Calculated properties

Q: What does PBE give for HfWN2 [P-6m2, hexagonal]?
A: The elastic constant C13 is 151.7 GPa, the elastic constant C33 is 602.2 GPa, the elastic constant C44 is 183.8 GPa, the Poisson's ratio (Hill average) is 0.233, the longitudinal speed of sound in a polycrystal is 6.190 km/s and the transverse speed of sound in a polycrystal is 3.654 km/s.